Simulation summary

Within r²SCAN, zinc blende GaN with Mg on 6.25% of the cation sites and Mo on 2.08% of the cation sites (stress-free, one quasi-random Ga44Mg3MoN48 cell) (remark: not checked against measurements) is found to have an a of 4.518 angstrom.